r²SCAN+rVV10 predicts that the reaction Ga(OCH3)2* + F* + CH3OH(g) → Ga(OCH3)3* + HF(g) at the added Ga atom (originally bonded to 6 F) on GaF3(01-12) plus one GaF3 unit (surface unit cell of 2.01 nm²) (remark: not checked against measurements) has a ligand uptake energy (negative = exothermic) of -0.11 eV.